{"compound": "RuNi5Co2Ge2Si6", "space_group": "P1, triclinic", "method": "MACE-MPA-0 (machine-learned potential)", "formation energy from the elements [eV/atom]": -0.44}
{"compound": "YSI", "space_group": "Pmmn", "system": "sheet, 1 layer", "method": "SevenNet-0+D3(BJ) (machine-learned potential)", "formation energy from the elements [eV/atom]": -1.99}
{"compound": "Ru2Fe6Ir", "space_group": "Immm, orthorhombic", "method": "hybrid DFT (HSE06)", "remark": "doubtful: it includes the strain energy of another functional's geometry", "formation energy from the elements [eV/atom]": 0.25}
{"compound": "Ti2Zr2C3", "space_group": "C2/m, monoclinic", "method": "MS-B86bl", "remark": "doubtful: it includes the strain energy of another functional's geometry", "formation energy from the elements [eV/atom]": -0.87}
{"compound": "RuTa4", "space_group": "I4/m, tetragonal", "method": "PET-OMAD-S (machine-learned potential)", "formation energy from the elements [eV/atom]": -0.19}
{"compound": "Zn2Cd4S3Te3", "space_group": "Cm, monoclinic", "method": "PET-OMAD-S (machine-learned potential)", "formation energy from the elements [eV/atom]": -0.46}
{"compound": "GaInSe3", "space_group": "Cc, monoclinic", "method": "r2SCAN+D3(BJ)-ATM", "formation energy from the elements [eV/atom]": -0.69}
{"compound": "Al2Cu4Ag", "space_group": "I4/mmm, tetragonal", "method": "PET-OMat-S (machine-learned potential)", "formation energy from the elements [eV/atom]": -0.14}
{"compound": "CoWGe2Si2", "space_group": "P4/mmm, tetragonal", "method": "vdW-DF-cx", "remark": "doubtful: it includes the strain energy of another functional's geometry", "formation energy from the elements [eV/atom]": -0.04}
{"compound": "SnCoHf2", "space_group": "P2_1/m, monoclinic", "method": "DFT (r2SCAN)", "formation energy from the elements [eV/atom]": -0.33}
{"compound": "ReSTe", "space_group": "P-1, triclinic", "system": "ultrathin sheet, 1-layer slab", "method": "DFT (LDA)", "remark": "doubtful: it includes the strain energy of another functional's geometry", "formation energy from the elements [eV/atom]": -0.38}
{"compound": "CuAl2-type NiTa2", "method": "mBEEF", "remark": "doubtful: it includes the strain energy of another functional's geometry", "formation energy from the elements [eV/atom]": -0.22}
{"compound": "Zn3Li3Cu8", "space_group": "C2/m, monoclinic", "method": "SG4", "remark": "doubtful: it includes the strain energy of another functional's geometry", "formation energy from the elements [eV/atom]": -0.07}
{"compound": "Cs2PbF2Cl2", "space_group": "I4/mmm", "method": "DFT (LDA)", "remark": "doubtful: it includes the strain energy of another functional's geometry", "formation energy from the elements [eV/atom]": -2.27}
{"compound": "ScYS3", "space_group": "Cmcm, orthorhombic", "method": "DFT (r2SCAN)", "formation energy from the elements [eV/atom]": -2.32}
{"compound": "Mg3ZnAl", "space_group": "C2/m", "method": "r2SCAN-L", "remark": "doubtful: it includes the strain energy of another functional's geometry", "formation energy from the elements [eV/atom]": 0.01}
{"compound": "ZnO", "space_group": "I4cm", "method": "r2SCAN+rVV10", "remark": "doubtful: it includes the strain energy of another functional's geometry", "formation energy from the elements [eV/atom]": -1.56, "lab value": "ZnO (P63mc): formation enthalpy = -348.28 kJ/mol (298.15 K)"}
{"compound": "InPt2Mg", "space_group": "I4/mmm, tetragonal", "method": "OFR2", "remark": "doubtful: it includes the strain energy of another functional's geometry", "formation energy from the elements [eV/atom]": -0.70}
{"compound": "Fe3Si4", "space_group": "C2/m, monoclinic", "method": "DFT (r2SCAN)", "formation energy from the elements [eV/atom]": -0.06}
{"compound": "In3PdCa3Ge2", "space_group": "P-62m, hexagonal", "method": "optB88-vdW", "remark": "doubtful: it includes the strain energy of another functional's geometry", "formation energy from the elements [eV/atom]": -0.63}
{"compound": "In5Sb3S3", "space_group": "Pmm2, orthorhombic", "method": "WC", "remark": "doubtful: it includes the strain energy of another functional's geometry", "formation energy from the elements [eV/atom]": -0.22}
{"compound": "PbGe3Te12", "space_group": "I4/mmm, tetragonal", "method": "DFT (r2SCAN)", "formation energy from the elements [eV/atom]": 0.02}
{"compound": "Fe4Mo3NbTi4", "space_group": "P2/m, monoclinic", "method": "DFT (r2SCAN)", "formation energy from the elements [eV/atom]": 0.10}
{"compound": "IrBaO5", "space_group": "P-1, triclinic", "method": "vdW-DF-cx", "remark": "doubtful: it includes the strain energy of another functional's geometry", "formation energy from the elements [eV/atom]": -1.47}